Si-CH₃-terminated amorphous SiO₂ (4.1 groups per nm²), HfCl4 adsorbed, 1.45 nm² cell; r²SCAN+rVV10 (remark: one patch of a glass that a learned potential made; the slab may have a lower form); dipole moment change per cell upon adsorption (positive end outward = positive) -0.88 e Å; zero-point energy correction to the adsorption energy 0.01 eV; harmonic ΔS of adsorption at 250 °C and 1 bar -170 J/(mol K)
Si(100)-(2×1), with one Cl on each dimer atom, (dimethylamino)trimethylsilane adsorbed, 1.18 nm² cell; r²SCAN+rVV10; dipole moment change per cell upon adsorption (positive end outward = positive) 0.12 e Å; zero-point energy correction to the adsorption energy 0.02 eV; harmonic ΔS of adsorption at 250 °C and 1 bar -168 J/(mol K)
amorphous Si₃N₄ with F and NH surface densities of 4.3 and 4.3 nm⁻², respectively, tetrakis(dimethylamido)hafnium adsorbed, 1.16 nm² cell; r²SCAN+rVV10 (remark: one patch of a glass that a learned potential made; the slab has a lower form); dipole moment change per cell upon adsorption (positive end outward = positive) 0.45 e Å; zero-point energy correction to the adsorption energy 0.14 eV; harmonic ΔS of adsorption at 250 °C and 1 bar -268 J/(mol K)
amorphous Al₂O₃ surface with an OH density of 7.2 nm⁻², bis(dimethylamino)dimethylsilane adsorbed, 1.11 nm² cell; r²SCAN+rVV10 (remark: one patch of a glass that a learned potential made; the slab has a lower form); dipole moment change per cell upon adsorption (positive end outward = positive) 0.67 e Å; zero-point energy correction to the adsorption energy 0.14 eV; harmonic ΔS of adsorption at 250 °C and 1 bar -249 J/(mol K)
clean (0001) surface of ruthenium, dichlorodimethylsilane adsorbed, 1.01 nm² cell; r²SCAN+rVV10; dipole moment change per cell upon adsorption (positive end outward = positive) 0.91 e Å; ΔWF upon adsorption -1.66 eV; zero-point energy correction to the adsorption energy -0.01 eV; harmonic ΔS of adsorption at 250 °C and 1 bar -157 J/(mol K)
clean (110) surface of molybdenum, butylamine adsorbed, 1.12 nm² cell; r²SCAN+rVV10; dipole moment change per cell upon adsorption (positive end outward = positive) 0.66 e Å; ΔWF upon adsorption -1.09 eV; zero-point energy correction to the adsorption energy 0.02 eV; harmonic ΔS of adsorption at 250 °C and 1 bar -185 J/(mol K)
bare TiN(100), H2 adsorbed on a full inhibitor layer of aniline (bound by aniline → C6H6N* + ½ H2; 4.5 per nm²), 1.78 nm² cell; r²SCAN+rVV10; dipole moment change per cell upon adsorption (positive end outward = positive) 0.01 e Å; ΔWF upon adsorption -0.01 eV; zero-point energy correction to the adsorption energy 0.13 eV; harmonic ΔS of adsorption at 250 °C and 1 bar -107 J/(mol K)
amorphous WO3 with 4.1 OH per nm² (a model of tungsten's native oxide), tris(acetylacetonato)ruthenium adsorbed, 1.46 nm² cell; r²SCAN+rVV10 (remark: one patch of a glass that a learned potential made); dipole moment change per cell upon adsorption (positive end outward = positive) 0.89 e Å; zero-point energy correction to the adsorption energy 0.03 eV; harmonic ΔS of adsorption at 250 °C and 1 bar -230 J/(mol K)